First-principles data

r2SCAN meta-GGA predicts that Bi2Co2O7 in Fd-3m has a total magnetic moment per atom of 0.2 μB per atom.
r²SCAN+rVV10 gives RbNa3O2 in R-3m a total magnetic moment per atom of 0.0 μB per atom.
r2SCAN meta-GGA predicts that CsTh2Co2Ni4Si4As2 in I4/mmm (remark: the magnetic order is undecided) has a total magnetic moment per atom of 0.1 μB per atom.
r2SCAN meta-GGA gives Na2CaSi in F-43m a total magnetic moment per atom of 0.0 μB per atom.